r2SCAN predicts that rhombohedral CmAlH₆ in No. 166 has a theoretical fundamental gap including spin–orbit effects of 2.36 eV.

r2SCAN gives monoclinic La₂Cu₇Al₃ in No. 10 a hyperbolic bandwidth of 0.00 eV and an average imaginary part of the interband relative permittivity (800–2500 nm) of 44.

r2SCAN+U+rVV10 predicts that monoclinic Pb₂MnSnCl₈ in No. 10 has a θ_CW of -4.9 K.

r2SCAN gives orthorhombic YFe₆In₆ in No. 71 a V_zz at the Y nucleus of -1.57 ×10²¹ V/m² and an EFG asymmetry parameter η at the Y site of 0.44.

r2SCAN gives triclinic Ca₃SiO₄Br₂ in No. 2 an elastic constant C44 of 14.5 GPa, an elastic constant C55 of 19.3 GPa, an elastic constant C66 of 9.9 GPa, an elastic constant C14 of -0.3 GPa, an elastic constant C15 of -6.3 GPa and an elastic constant C16 of 1.0 GPa.

r2SCAN gives tetragonal Ti₂NbCu₂Zn₅ in No. 127 a 3d-projected local density of states at the Fermi level per eV per titanium atom of 1.21, a 4d-projected local density of states at the Fermi level per eV per niobium atom of 0.85, a 3d-projected local density of states at the Fermi level per eV per copper atom of 0.10 and a 3d-projected local density of states at the Fermi level per eV per zinc atom of 0.014.

r2SCAN gives tetragonal InGaSn₆ in No. 123 an average net Bader charge per In atom of 0.15 e, an average net Bader charge per Ga atom of -0.03 e and an average net Bader charge per Sn atom of -0.02 e.

HSE06 predicts that tetragonal CaLa₂Ta₂N₆ in No. 139 has a theoretical direct gap E_g^dir of 1.00 eV, a theoretical fundamental gap including spin–orbit effects of 0.78 eV and a theoretical lowest direct bandgap including spin-orbit interaction of 0.98 eV.